r²SCAN predicts that a Ga atom (bonded to 5 O; 3.11 Å from the defect) at an O vacancy (charge 0; the missing O was bonded to 3 Ga; nearest metals Ga at 1.4 Å, Ga at 1.7 Å, Ga at 2.8 Å, Ga at 3.1 Å and Ga at 3.3 Å) in a-In-Ga-O (cation ratio In:Ga = 1:5) (remark: not checked against measurements; a learned potential made the glass; includes a lasting rearrangement of the glass; with the core hole its sign may differ) has an initial-state contribution to the Ga 1s binding energy shift from the average over Ga atoms in the defect-free film of -0.15 eV and a Ga 1s BE shift (initial state only, same atom, defective minus pristine) of -0.06 eV.
r²SCAN gives a Ga atom (neighbours O at 1.85, 1.86 and 1.91 Å; H at 1.54 Å; nearest metal Zn at 3.04 Å; 1.54 Å from the defect) at interstitial H (charge -1; as H on metal; nearest metals Ga at 1.5 Å, Zn at 2.2 Å, Ga at 2.7 Å, Ga at 3.2 Å and Zn at 3.7 Å) in a-Ga-Zn-O (cation ratio Ga:Zn = 2:1) (remark: not checked against measurements; a learned potential made the glass; usually not the lowest form at this charge; without the cell's charged background, about 0.2 eV higher per unit of positive charge; with the core hole its sign may differ) an initial-state contribution to the Ga 1s binding energy shift from the average over Ga atoms in the defect-free film of 0.35 eV and a Ga 1s BE shift (initial state only, same atom, defective minus pristine) of -0.05 eV.